At the rSCAN level, Al2Cu2S2TeSe (space group #1) (remark: doubtful: it includes the strain energy of another functional's geometry) shows a ΔH_mix relative to CuAlSTe (Cc) and CuAlSSe (Cc) of 8.957 meV/atom.